First-principles data

HLE17 run on RuAl2 (#70), substitutional Sb impurity at the Ru site (SbRu), on 1 of 8 sublattice sites finished: theoretical ε(lowest unoccupied) − ε(highest occupied) = 0.000 eV
BLYP run on RbK2Bi (#187), substitutional Ba impurity at the K site (BaK) (next to 3 Bi and 6 K), on 1 of 12 sublattice sites (remark: doubtful: the moment doesn't fit the electron count, so bands are partly filled on this k-mesh) finished: theoretical ε(lowest unoccupied) − ε(highest occupied) = 0.000 eV
PBEsol run on In5Al3Sb8 (#8), neutral vacancy on the In sublattice (VIn) (site 4 of 5), supercell of 48 atoms finished: theoretical ε(lowest unoccupied) − ε(highest occupied) = 0.000 eV
HSE06 run on K2SO3 (#164), substitutional Cl impurity at the O site (ClO), on 1 of 18 sublattice sites finished: theoretical ε(lowest unoccupied) − ε(highest occupied) = 2.644 eV, net spin magnetization integrated over the cell = 1 μ_B, highest spin magnetic moment among all atomic sites = 0.353 μ_B
PBEsol run on In2Ga4PAs5 (P3m1), Pb substituting for In (next to 1 As and 3 P), 25% Pb finished: theoretical ε(lowest unoccupied) − ε(highest occupied) = 0.000 eV
vdW-DF3-opt1 run on stannite Cu2ZnGeSe4, substitutional In impurity at the Zn site (InZn), on 1 of 4 sublattice sites finished: theoretical ε(lowest unoccupied) − ε(highest occupied) = 0.000 eV
LDA run on keutschite (AgCu2AsS4) finished: theoretical ε(lowest unoccupied) − ε(highest occupied) = 0.027 eV
r2SCAN+D3(BJ) run on SeO2 (#19), substitutional N impurity at the O site (NO) (1-fold site), on 1 of 16 sublattice sites finished: theoretical ε(lowest unoccupied) − ε(highest occupied) = 1.341 eV
r2SCAN run on Cs3PS3 (#160), neutral P-on-S antisite (PS), supercell of 28 atoms finished: theoretical ε(lowest unoccupied) − ε(highest occupied) = 0.953 eV
PBE0-1/3 run on SrWO4 (#15), substitutional Si impurity at the W site (SiW), on 1 of 4 sublattice sites finished: theoretical ε(lowest unoccupied) − ε(highest occupied) = 3.892 eV, net spin magnetization integrated over the cell = 2 μ_B, highest spin magnetic moment among all atomic sites = 0.704 μ_B
HSE06+D3(BJ) run on hexagonal GaTe, substitutional Zn impurity at the Te site (ZnTe), on 1 of 16 sublattice sites finished: theoretical ε(lowest unoccupied) − ε(highest occupied) = 0.000 eV
HSE06 run on rock-salt NiO, substitutional Br impurity at the O site (BrO), on 1 of 16 sublattice sites (remark: not the ground state; doubtful: the cell's symmetry or starting geometry may have kept it from a lower structure) finished: theoretical ε(lowest unoccupied) − ε(highest occupied) = 0.000 eV